DFT results

Electrons as charge carriers in Ag2GeSiTe4 (space group Fmm2) was studied in r²SCAN + SOC (remark: The undoped crystal's own electrons and holes change the coefficient by 10 μV/K or more up to 10¹⁸ per cm³ at 300 K, up to 10¹⁹ at 600 K and up to 10¹⁹ at 900 K, and the second set's often at heavier doping and lower temperature too. Those values hang on the gap, and on giving electrons and holes the same relaxation time. r2SCAN usually makes a gap too narrow. HSE06 gives these bands a gap of 0.41 eV), where its thermoelectric power at 900 K and a carrier density of 1e+18 cm⁻³ equals -42 μV/K, its thermoelectric power at 900 K and a carrier density of 1e+19 cm⁻³ equals -87 μV/K and its thermoelectric power at 900 K and a carrier density of 1e+20 cm⁻³ equals -170 μV/K.

Tl9GdTe6 (space group I4/m) was studied in DFT-HSE06, where its ε∞ equals 15.4, its refraction index equals 3.92, its birefringence equals 0.082, its R (below Eg) equals 0.352 and its optical polarizability equals 103 Å³ per formula unit.

Within HSE06 + SOC, electrons in LiAuF6 (space group R-3) (remark: The electrons are so heavy that they may hop rather than move in bands, which the calculation assumes) is found to have a peak thermoelectric power factor per relaxation time at 300 K of 20 ×10¹⁰ W/(m K² s), a peak thermoelectric power factor per relaxation time at 600 K of 17 ×10¹⁰ W/(m K² s) and a peak thermoelectric power factor per relaxation time at 900 K of 14 ×10¹⁰ W/(m K² s).

Within DFT-r2SCAN, Y2Ti2O5Se2 (space group I4/mmm) is found to have a first-neighbor distance r(Ti–O) of 1.80 Å, a first-neighbor distance r(Y–O) of 2.42 Å and a first-neighbor distance r(Y–Se) of 2.90 Å.

MgSc2S4 (space group Fd-3m) was studied in DFT-r2SCAN, where its averaged Mg self-IFC equals 99 N/m, its averaged Sc self-IFC equals 138 N/m and its averaged S self-IFC equals 121 N/m.

Electrons as charge carriers in Ba3As2P (space group P-62m) was studied in r²SCAN + SOC (remark: The undoped crystal's own electrons and holes change the coefficient by 10 μV/K or more up to 10¹⁸ per cm³ at 600 K and up to 10¹⁹ at 900 K, and the second set's often at heavier doping and lower temperature too. Those values hang on the gap, and on giving electrons and holes the same relaxation time. r2SCAN usually makes a gap too narrow. HSE06 gives these bands a gap of 0.91 eV), where its thermoelectric power at 600 K and a carrier density of 1e+18 cm⁻³ equals -486 μV/K, its thermoelectric power at 600 K and a carrier density of 1e+19 cm⁻³ equals -306 μV/K, its thermoelectric power at 600 K and a carrier density of 1e+20 cm⁻³ equals -140 μV/K and its thermoelectric power at 600 K and a carrier density of 1e+21 cm⁻³ equals -49 μV/K.

Within r²SCAN and r²SCAN+rVV10, BiAsN (space group Cm) is found to have a largest component of the Pockels tensor of 6.22 pm/V, a max. electro-optic FOM (n³r) of 289 pm/V and a largest electro-optic n³r normalised to the permittivity along the field of 23.6 pm/V.

icosahedral boron arsenide (B6As) was studied in DFT-r2SCAN, where its Fröhlich-model mass m* of valence-band holes equals 0.61 m_e and its Fröhlich-model mass m* of conduction electrons equals 0.39 m_e.

FeRuP4 (space group P2/m) was studied in HSE06 + SOC, where its intrinsic carrier concentration at 600 K equals 1.9e+15 per cm³ and its intrinsic carrier concentration at 900 K equals 1.6e+17 per cm³.

Within r²SCAN + SOC, Hg4BeSe5 (space group I-4) (remark: The undoped crystal's own electrons and holes change the coefficient by 10 μV/K or more up to 10¹⁹ per cm³ at 300 K, up to 10¹⁹ at 600 K and up to 10²⁰ at 900 K, and the second set's often at heavier doping and lower temperature too. Those values, of which some even have their sign reversed, hang on the gap, and on giving electrons and holes the same relaxation time. r2SCAN usually makes a gap too narrow. HSE06 gives these bands a gap of 0.50 eV) is found to have a S (undoped, 300 K) of -117 μV/K, a S (undoped, 600 K) of -92 μV/K and a S (undoped, 900 K) of -82 μV/K.

Within HSE06 + SOC, electrons as charge carriers in lanthanum fluoride selenide (LaSeF) (space group P-6m2) is found to have a thermoelectric power at 900 K and a carrier density of 1e+18 cm⁻³ of -505 μV/K, a thermoelectric power at 900 K and a carrier density of 1e+19 cm⁻³ of -310 μV/K and a thermoelectric power at 900 K and a carrier density of 1e+20 cm⁻³ of -135 μV/K.

Within r²SCAN+rVV10, m-tantalum trisulfide is found to have a pressure coefficient dω/dp of the highest optical phonon of -4.0 cm-1/GPa, a Grueneisen coefficient of the highest-lying vibrational mode of -0.31, a minimum Grüneisen coefficient of vibrational modes with wavenumbers of at least 50 cm-1 of -0.47 and a K of 41 GPa.

Holes in Rb2O2H2SeCl4 (space group Cmc21) was studied in HSE06 + SOC, where its thermoelectric power at 300 K and a carrier density of 1e+18 cm⁻³ equals 600 μV/K, its thermoelectric power at 300 K and a carrier density of 1e+19 cm⁻³ equals 403 μV/K, its thermoelectric power at 300 K and a carrier density of 1e+20 cm⁻³ equals 215 μV/K and its thermoelectric power at 300 K and a carrier density of 1e+21 cm⁻³ equals 76 μV/K.

ZnIn2CrO6 (space group P1) was studied in r²SCAN+U, where its root-mean-square displacement of Zn along one axis at 298 K equals 0.083 Å, its root-mean-square displacement of In along one axis at 298 K equals 0.068 Å, its root-mean-square displacement of Cr along one axis at 298 K equals 0.063 Å and its root-mean-square displacement of O along one axis at 298 K equals 0.077 Å.

Within PBEsol+U, CaCuF4 (space group I4/mcm) is found to have an ε∞ of 2.55, an ionic dielectric constant ε_ion of 4.97, a refraction index of 1.60, a birefringence of 0.040, a R (below Eg) of 0.053 and an optical polarizability of 6.04 Å³ per formula unit.

Within r²SCAN+rVV10, CoMnSe2 (space group P-4m2) (300 K) is found to have a phonon thermal conductivity (κph) of 3.9 W/m-K, a monoisotopic lattice thermal conductivity of 4.0 W/m-K, a lattice thermal conductivity including grain-boundary scattering (100 nm grains) of 2.8 W/m-K, a lattice contribution to the thermal diffusivity of 2.2 mm²/s, a constant-volume volumetric heat capacity ρc_v of 1.79 MJ/(m³ K) and a heat-capacity-weighted relative anharmonic linewidth (% of phonon frequency) of 1.8.